Calculated properties

At the HSE06+D3(BJ) level, an S vacancy near the interface of amorphous SiO2 on monolayer MoS2 (1.5 Å into the monolayer MoS2 from interface 1, at a site bonded to 3 Mo) (remark: one site in one model; a broken-symmetry spin state; this method missed its lab check) shows a Franck–Condon level for the 0 → -1 charge change, measured up from the VBM of monolayer MoS2 of 1.79 eV, a Franck-Condon shift in the final state of the 0 → -1 charge transition of 0.34 eV, a Franck–Condon level for the -1 → 0 charge change, measured up from the VBM of monolayer MoS2 of 1.21 eV, a Franck-Condon shift in the final state of the -1 → 0 charge transition of 0.24 eV and a 1D configuration coordinate offset ΔQ, charge states 0/-1 of 3.6 amu^½ Å.

At the one-shot HSE06 on r2SCAN+rVV10 orbitals and geometries level, a free-standing 8-cation-layer (11-20) slab of hexagonal P-3m1 La2O3 (indices for (a, b, c) = (3.9, 3.9, 6.1) Å, 2 H2O(ads) per 41 Å² on each side) (remark: not checked against measurements; sensitive to the arrangement of H) shows an ionisation potential shift relative to the clean slab (measured from the bulk valence band maximum, averaged over the two faces) of 0.52 eV.

According to r2SCAN+rVV10, the ligand transfer F* + ZrCl4 → Cl* + ZrFCl3, which hands Cl to a top La atom (originally bonded to 9 F) on (0001) surface of LaF3 (1.33 nm² supercell) has a Cl-La separation at the saddle point (bond formed in the reaction) of 2.80 Å, a Zr-F separation at the saddle point (bond formed in the reaction) of 2.36 Å, a zirconium-chlorine distance in the transition-state geometry, for the bond that breaks of 2.85 Å, a r‡(F-La), shorter of two cleaved bonds of 2.44 Å, a F–La distance at the saddle point, longer of two bonds broken by the reaction of 2.48 Å and a lower bound on the barrier's imaginary frequency along the reaction coordinate at the transition state of 50 1/cm.

At the r2SCAN with semicore states level, an In atom (bonded to 5 O at 2.09 to 2.35 Å) in amorphous In-Zn oxide (In:Zn = 1:1) (defect-free, quenched sample 6) (remark: such values missed their lab check, which had only other elements; a learned potential made the glass) shows a ¹¹⁵In NMR quadrupolar coupling parameter C_Q of -147 MHz.

According to rev-vdW-DF2, CH2CH2OH adsorbed on Ru(0001) with an F precoverage of 11.8 nm⁻² (supercell area of 1.02 nm²) (remark: this method missed its lab check on clean surfaces) has a formation energy relative to CH4(g), H2O(g) and H2(g) of 1.63 eV and an adsorption energy penalty vs. the clean surface (positive = weaker binding) of 0.44 eV.

According to G0W0@ωB97X-D3(BJ)//ωB97X-D3(BJ), gaseous Cr(CO)4(NCMe) (name: (acetonitrile)tetracarbonylchromium) (remark: not checked against measurements) has a binding energy of the occupied level numbered 13 from the HOMO, degenerate sets counted once of 17.6 eV, a binding energy of the occupied level numbered 14 from the HOMO, degenerate sets counted once of 18.1 eV, a binding energy of the occupied level numbered 15 from the HOMO, degenerate sets counted once of 18.4 eV, a binding energy of the occupied level numbered 16 from the HOMO, degenerate sets counted once of 18.6 eV, a binding energy of the occupied level numbered 17 from the HOMO, degenerate sets counted once of 25.9 eV and a binding energy of the occupied level numbered 18 from the HOMO, degenerate sets counted once of 30.0 eV.

At the binary-encounter-Bethe (BEB) theory on G0W0 levels//ωB97X-D3(BJ) level, gaseous Mo(PF3) (name: (trifluorophosphine)molybdenum) (remark: not checked against measurements; a ground state's spin is unsure) shows a Maxwellian-averaged ionization rate coefficient at an electron temperature of 2 eV of 1.6e-15 m³/s, a Maxwellian-averaged ionization rate coefficient at an electron temperature of 3 eV of 7.5e-15 m³/s, a Maxwellian-averaged ionization rate coefficient at an electron temperature of 5 eV of 3.1e-14 m³/s and a Maxwellian-averaged ionization rate coefficient at an electron temperature of 10 eV of 1.2e-13 m³/s.

At the LAK on r2SCAN geometries level, an O atom (bonded to 3 In and 1 Ga; 3.45 Å from the defect) at an O vacancy holding one H (charge +1; as H on metal; the missing O was bonded to 2 In, 1 Ga and 1 Zn; nearest metals Ga at 1.7 Å, In at 2.2 Å, In at 2.3 Å, Zn at 2.7 Å and Ga at 3.2 Å) in amorphous multicomponent oxide with In, Ga and Zn cations in a mole ratio of 3:1:1 (remark: such values missed their lab check; a learned potential made the glass; includes a lasting rearrangement of the glass) shows a C_Q (e²qQ/h) of ¹⁷O of -1.78 MHz.

At the r2SCAN level, a single Mg impurity atom in a borosilicate glass of composition four B to 15 Si (q = +1, ensemble mean over amorphous models, lowest-energy site in each) (remark: the glass is a bond-switching model) shows a Mg Bader charge of 1.10 e and a N↑ − N↓ of 1 μB.

According to DD-r2SCAN, Si on C's site next to interstitial N in 4H-SiC (P63mc) (in its lowest form at each charge) (remark: not checked against measurements) has a charge-state +1 relaxation volume, Fermi level pinned to the valence band edge of 18.2 Å³, a relaxation volume for q = +1, E_F at the CBM of 18.7 Å³, a ∂E^f/∂ε_biax, (001) plane, tensile ε > 0, q = +1, E_F = VBM of -440 meV/%, a lowest slope of formation energy vs. tensile strain among defect orientations, uniaxial stress along [100], charge +1, Fermi level at the valence band maximum of -288 meV/% and an upper limit over orientations of the formation energy vs. tensile strain slope, uniaxial stress along [100], charge +1, Fermi energy at the valence band edge of 42 meV/%.

At the r2SCAN level, the Ga–vacancy complex (GaMg–VO) in rock-salt MgO (net charge -1 e) (remark: leaves out electrons in basins with no nucleus) shows an avg. Bader charge (4 Mg sites, 2.3 Å from defect center) of 1.65 e, an avg. Bader charge (4 O sites, 2.6 Å from defect center) of -1.63 e, a Bader effective charge of an individual Mg atom at a distance of 3.1 Å from the defect center of 1.60 e, a Bader effective charge of an individual O atom at a distance of 3.1 Å from the defect center of -1.69 e, an avg. Bader charge (4 Mg sites, 3.2 Å from defect center) of 1.68 e and a Bader effective charge of an individual O atom at a distance of 3.4 Å from the defect center of -1.64 e.

According to HSE06, Bi at the Ca position (BiCa) in CaF2 (Fm-3m) has a nearest-neighbour distance d_NN of Bi (neighbour: F), charge +3 of 2.11 Å, a distance of the Bi atom from the lattice site, charge +3 of 0.00 Å, a nearest-neighbour distance d_NN of Bi (neighbour: F), charge +2 of 2.22 Å, a distance of the Bi atom from the lattice site, charge +2 of 0.00 Å, a nearest-neighbour distance d_NN of Bi (neighbour: F), charge -1 of 2.25 Å and a distance of the Bi atom from the lattice site, charge -1 of 0.53 Å.

According to PBE0-D3(BJ)/SMD//B3LYP-D4, the SiON wet-etch step in which H3PO4 cleaves the Si-O bond of the model cluster Si(OSiH3)2(NH2)-OSiH3 in water (with 3 extra explicit water molecules and 1 M etchant, via an associative route) (remark: this method missed its lab check) has a ΔG of the adduct intermediate with respect to the separate reactants at 25 °C of -20.6 kJ/mol.

At the r2SCAN + T-matrix level, Ti on Al's site in wurtzite AlN (P63mc) (charge -1, 2 unpaired electrons) (remark: not checked against measurements; the defect's scattering is probably a little low; a charged defect's resonance can depend on the cell's size; leaves out scattering by the defect's spin or reorientation) shows a first (lowest) phonon-scattering resonance frequency, from phase shifts, whether sharp or broad of 3.7 THz.

According to binary-encounter-Bethe (BEB) theory on G0W0 levels//ωB97X-D3(BJ), gaseous SnMe3(OPh) (name: trimethyl(phenoxo)tin) (remark: not checked against measurements) has a total electron-impact ionization cross section Q_ion(50 eV) of 28.4 Å², a total electron-impact ionization cross section Q_ion(70 eV) of 29.7 Å², a total electron-impact ionization cross section Q_ion(100 eV) of 28.7 Å², a total electron-impact ionization cross section Q_ion(200 eV) of 22.5 Å², a total electron-impact ionization cross section Q_ion(500 eV) of 13.0 Å² and a total electron-impact ionization cross section Q_ion(1000 eV) of 7.87 Å².

According to r2SCAN, a Ga atom (bonded to 5 O; to 4 O without the defect; 2.34 Å from the defect) at interstitial H (charge +1; as a hydroxyl; nearest metals Ga at 2.3 Å, Ga at 2.4 Å, Ga at 2.7 Å, Ga at 3.0 Å and Ga at 3.0 Å) in amorphous multicomponent oxide with In, Ga and Zn cations in a mole ratio of 1:4:1 (remark: such values missed their lab check; a learned potential made the glass) has a ⁷¹Ga QCC (C_Q) of -32.5 MHz and an asymmetry parameter η of the electric field gradient tensor of 0.50.

At the TASK level, an interstitial O atom near the interface of a HfO2 layer on Ge(001) (1.1 Å into the Ge from interface 1, the upper (001) face of Ge against HfO2, bonded to 2 Ge at charge +2, bonded to 1 Ge + 1 Hf at charge -2) (remark: one site in one model; one charge is only metastable; includes a wider rearrangement of the stack; its rebonding leaves an atom further out short of a bond; not converged with the cell's size; its depth differs with its charge; the same calculation in HSE06 missed its lab check) shows a 0/-1 trap level above the germanium valence band edge of 1.84 eV and a 0/-2 trap level above the germanium valence band edge of 1.13 eV.

According to HSE06+D3(BJ), an S vacancy near the interface of amorphous Al2O3 on monolayer MoS2 (1.5 Å into the monolayer MoS2 from interface 1, total charge +2, reaction: H in the S vacancy + H on a nearby anion → the vacancy + H2) (remark: one path at one site in one model; a lower spin state wasn't relaxed; not checked against measurements) has a ΔE‡ (forward) of 0.65 eV.

According to HSE06, missing O atom near the interface of a HfSiO4 film on Si(001) (in amorphous HfSiO4, 0.8 Å from interface 1 with the upper Si(001) face, site coordinated by 2 Si) (remark: one site in one model; one charge is only metastable; a nearby site is lower; a lower state of another sort isn't counted; a lower structure may be missing; this method missed its lab check) has a +2/+1 trap level above the silicon valence band edge of -0.02 eV, a (+2/+1) charge transition level below the CBM of Si of 1.15 eV, a (+2/+1) charge transition level above the VBM of amorphous HfSiO4 of 2.76 eV, a (+2/+1) charge transition level below the CBM of amorphous HfSiO4 of 3.14 eV, a +2/0 trap level above the silicon valence band edge of -0.31 eV and a (+2/0) charge transition level below the CBM of Si of 1.44 eV.

At the rev-vdW-DF2 level, an ordered monolayer of the phosphonic acid C11H25O3P (R-PO(OH)2 → RPO3H* + ½ H2, R = undecyl) on (111) face of bare platinum (surface density 4.28 molecules per nm², 2 in each cell) shows a number of gauche dihedrals in the tail chains of 0 per cell, a mean number of adsorbate–substrate bonds of 2 per molecule and an average O–Pt bond length (molecule–surface) of 2.16 Å.

At the HSE06+D3(BJ)//r2SCAN+rVV10 level, a 6-atom Zn cluster on monolayer WS2 (unreacted with the surface) (remark: the same calculation in r2SCAN+rVV10 missed its lab check; a larger cell may hold a lower, longer shape) shows a relative energy of the upright or heaped isomer with respect to the flat-lying isomer of 0.37 eV.

According to r2SCAN with HSE06 band edges, interstitial Pd in MgZnO2 (Pmc21) (an ordered alloy) (remark: a lower state may be missing; a further charge may be stable) has a q_max (stable charge states) of 3 e and a lowest charge state that is stable of 0.00 e.

At the RPBE at r2SCAN's lattice level, interstitial H (H_i) in cubic Sc2O3 (Ia-3) (charge state -1, C3 symmetry) shows a mean H–Sc distance over 3 neighbors of the defect H atom in a 80-site cell with one k-point of 2.093 Å.

According to HSE06, the Sc–H complex (Sc_Zr–H_i) in m-ZrO2 (charge +1, spin 1/2, about C1 symmetry, nucleus: O with 1 H at 1.85 Å, 2 Zr at 2.07 to 2.20 Å and 1 Sc at 2.11 Å, 2.68 Å from the atom with the most spin) (remark: a lower, rearranged state exists) has a net p-electron spin within the atom's projector augmented-wave sphere of 0.067 electrons.